Computed values

According to r²SCAN, ZrPtZn in P-62m has a K0 of 160 GPa. At the r²SCAN level, Ba2La2CuAgO8 in Amm2 shows a mean Ag–neighbor distance (6 nearest neighbors) of 2.144 Å.